First-principles data

When gaseous Sb(OEt)2 (name: diethoxoantimony) is calculated with binary-encounter-Bethe (BEB) theory on G0W0 levels//ωB97X-D3(BJ) (remark: not checked against measurements), the total electron-impact ionization cross section at 50 eV is 18.9 Å², the total electron-impact ionization cross section at 70 eV is 20.0 Å², the total electron-impact ionization cross section at 100 eV is 19.4 Å², the total electron-impact ionization cross section at 200 eV is 15.4 Å², the total electron-impact ionization cross section at 500 eV is 9.06 Å² and the total electron-impact ionization cross section at 1000 eV is 5.49 Å².

When gaseous MoCpH2 (name: (cyclopentadienyl)dihydridomolybdenum) is calculated with binary-encounter-Bethe (BEB) theory on G0W0 levels//ωB97X-D3(BJ) (remark: not checked against measurements), the total electron-impact ionization cross section at 50 eV is 18.1 Å², the total electron-impact ionization cross section at 70 eV is 18.7 Å², the total electron-impact ionization cross section at 100 eV is 18.0 Å², the total electron-impact ionization cross section at 200 eV is 14.1 Å², the total electron-impact ionization cross section at 500 eV is 8.17 Å² and the total electron-impact ionization cross section at 1000 eV is 4.94 Å².

We ran binary-encounter-Bethe (BEB) theory on G0W0 levels//ωB97X-D3(BJ) on gaseous CH2NMe2 (name: dimethylaminomethyl radical) (remark: not checked against measurements) and found that its total electron-impact ionization cross section at 50 eV is 10.9 Å², its total electron-impact ionization cross section at 70 eV is 11.5 Å², its total electron-impact ionization cross section at 100 eV is 11.2 Å², its total electron-impact ionization cross section at 200 eV is 8.82 Å², its total electron-impact ionization cross section at 500 eV is 5.15 Å² and its total electron-impact ionization cross section at 1000 eV is 3.11 Å².